## FrB3H8 (Cmcm, no. 63)
r2SCAN+SOC results
SOC-induced valence-band spin splitting: 0.00 meV
spin-splitting coefficient αVB: 0.00 eV Å
conduction band spin-splitting energy: 0.00 meV
SOC-induced spin-splitting parameter α (conduction band): 0.00 eV Å

## Co2Ba3O8 (R-3m, no. 166)
r2SCAN+SOC results
SOC-induced valence-band spin splitting: 0.00 meV
spin-splitting coefficient αVB: 0.00 eV Å
conduction band spin-splitting energy: 0.00 meV
SOC-induced spin-splitting parameter α (conduction band): 0.00 eV Å

## CsCaAs (P4/nmm)
r2SCAN+SOC results
SOC-induced valence-band spin splitting: 0.00 meV
spin-splitting coefficient αVB: 0.00 eV Å
conduction band spin-splitting energy: 0.00 meV
SOC-induced spin-splitting parameter α (conduction band): 0.00 eV Å

## C7H6N2S (P2_1/m, no. 11)
r2SCAN+SOC results
SOC-induced valence-band spin splitting: 0.00 meV
spin-splitting coefficient αVB: 0.00 eV Å
conduction band spin-splitting energy: 0.00 meV
SOC-induced spin-splitting parameter α (conduction band): 0.00 eV Å